1. indium atom replacing tungsten in a free-standing 2H-WSe$_{2}$ monolayer: r2SCAN+rVV10 (remark: such values missed their lab check) (1+/0) level relative to the valence band maximum -0.08 eV, (1+/0) level's depth below the conduction band minimum 1.78 eV, (+1/0) charge transition level relative to the vacuum level -5.42 eV, (0/1-) level relative to the valence band maximum 1.03 eV, (0/1-) level's depth below the conduction band minimum 0.67 eV, (0/-1) charge transition level relative to the vacuum level -4.31 eV